When Be5Sc (P6/mmm) is calculated with DFT-r2SCAN, the elastic constant C33 is 283.1 GPa, the elastic constant C44 is 139.4 GPa, the Poisson's ratio (Hill average) is 0.123, the longitudinal speed of sound in a polycrystal is 10.43 km/s, the transverse speed of sound in a polycrystal is 6.835 km/s and the elastic Debye temperature is 1020 K. We ran DFT-PBEsol on Cu$_3$In$_3$SiSe$_8$ (P-4, tetragonal) (at the lattice parameters of Cu$_3$Ga$_3$SiSe$_8$) and found that its lowest optical phonon at the zone centre (negative if imaginary) is 39.86 cm⁻¹. We ran DFT (LDA) on Au2InSn3 (P-4m2) and found that its density of states within about 0.2 eV of the Fermi level is 0.354 states/eV per atom. We ran DFT-PBEsol on KAgSnF$_6$ (P312, trigonal) and found that its shear modulus (Hill average) is 8.15 GPa, its Young's modulus (Hill average) is 21.82 GPa, its elastic constant C11 is 46.15 GPa, its elastic constant C12 is 32.45 GPa and its elastic constant C13 is 15.04 GPa.